DFT results

Crystal  Theory  Remark  Result
a-Hf-Si-Al-O-N (cation ratio Hf:Si:Al = 54:25:21, N/(N+O) = 0.3)  r2SCAN+rVV10  a learned potential made the glass  cv (harmonic, 100 K) 0.127 kJ/(kg K); cv (harmonic, 150 K) 0.196 kJ/(kg K); cv (harmonic, 200 K) 0.254 kJ/(kg K); cv (harmonic, 250 K) 0.300 kJ/(kg K); cv (harmonic, 300 K) 0.336 kJ/(kg K); cv (harmonic, 400 K) 0.386 kJ/(kg K)
Co–Fe–B–P metallic glass (42 at.% Co, 39 at.% Fe, 10 at.% B and 9 at.% P)  DFT (r2SCAN)  a learned potential made the glass  cv (harmonic, 100 K) 0.237 kJ/(kg K); cv (harmonic, 150 K) 0.331 kJ/(kg K); cv (harmonic, 200 K) 0.385 kJ/(kg K); cv (harmonic, 250 K) 0.418 kJ/(kg K); cv (harmonic, 300 K) 0.438 kJ/(kg K); cv (harmonic, 400 K) 0.462 kJ/(kg K)
a-Ge–Se–S (28 at.% Ge, 37 at.% Se and 35 at.% S)  r2SCAN+rVV10  a learned potential made the glass  cv (harmonic, 500 K) 0.396 kJ/(kg K); cv (harmonic, 600 K) 0.400 kJ/(kg K)
a-Si-Mg-B-O-N (cation ratio Si:Mg:B = 54:40:6, N/(N+O) = 0.35)  r2SCAN+rVV10  a learned potential made the glass  cv (harmonic, 100 K) 0.251 kJ/(kg K); cv (harmonic, 150 K) 0.425 kJ/(kg K); cv (harmonic, 200 K) 0.571 kJ/(kg K); cv (harmonic, 250 K) 0.692 kJ/(kg K); cv (harmonic, 300 K) 0.789 kJ/(kg K); cv (harmonic, 400 K) 0.931 kJ/(kg K)
a-Al0.56Hf0.44Ox  r2SCAN+rVV10  a learned potential made the glass  cv (harmonic, 100 K) 0.137 kJ/(kg K); cv (harmonic, 150 K) 0.220 kJ/(kg K); cv (harmonic, 200 K) 0.290 kJ/(kg K); cv (harmonic, 250 K) 0.347 kJ/(kg K); cv (harmonic, 300 K) 0.390 kJ/(kg K); cv (harmonic, 400 K) 0.447 kJ/(kg K)
a-As–Sb–Te (50 at.% As, 17 at.% Sb and 33 at.% Te)  r2SCAN+rVV10  a learned potential made the glass  cv (harmonic, 500 K) 0.246 kJ/(kg K); cv (harmonic, 600 K) 0.247 kJ/(kg K)
amorphous In77Ga17Sn6 oxide  r2SCAN+rVV10  a learned potential made the glass  cv (harmonic, 500 K) 0.435 kJ/(kg K); cv (harmonic, 600 K) 0.447 kJ/(kg K)
amorphous Sn38In32Si30 oxide  r2SCAN+rVV10  a learned potential made the glass  cv (harmonic, 100 K) 0.177 kJ/(kg K); cv (harmonic, 150 K) 0.262 kJ/(kg K); cv (harmonic, 200 K) 0.328 kJ/(kg K); cv (harmonic, 250 K) 0.380 kJ/(kg K); cv (harmonic, 300 K) 0.421 kJ/(kg K); cv (harmonic, 400 K) 0.476 kJ/(kg K)
a-Zn0.49Sn0.29Al0.12Ga0.1Ox  r2SCAN+rVV10  a learned potential made the glass  cv (harmonic, 100 K) 0.200 kJ/(kg K); cv (harmonic, 150 K) 0.292 kJ/(kg K); cv (harmonic, 200 K) 0.364 kJ/(kg K); cv (harmonic, 250 K) 0.418 kJ/(kg K); cv (harmonic, 300 K) 0.458 kJ/(kg K); cv (harmonic, 400 K) 0.510 kJ/(kg K)
amorphous Sn68Zn32 oxide  r2SCAN+rVV10  a learned potential made the glass  cv (harmonic, 500 K) 0.467 kJ/(kg K); cv (harmonic, 600 K) 0.482 kJ/(kg K)
amorphous Al61Ti39 oxide  r2SCAN+rVV10  a learned potential made the glass  cv (harmonic, 500 K) 0.918 kJ/(kg K); cv (harmonic, 600 K) 0.962 kJ/(kg K)
a-In0.48Zn0.26Zr0.26Ox  r2SCAN+rVV10  a learned potential made the glass  cv (harmonic, 500 K) 0.474 kJ/(kg K); cv (harmonic, 600 K) 0.487 kJ/(kg K)